DFT results

With DFT-HSE06, we obtain for C14H17N3O2 (space group P-1) a calculated least direct gap of 3.58 eV and a calculated band gap with spin-orbit coupling of 3.58 eV. With DFT-HSE06, we obtain for TbSeBr (space group Pmmn) (remark: 4f levels left out) a calculated least direct gap of 3.18 eV. Calculations on Co3InSnS2 (space group R-3m) with DFT-HSE06 yield a calculated least direct gap of 0.83 eV, a calculated band gap with spin-orbit coupling of 0.62 eV and a calculated least direct gap with spin-orbit coupling of 0.68 eV. Calculations on RbCrP2Se6S (space group #5) with DFT-HSE06 yield a calculated least direct gap of 2.48 eV.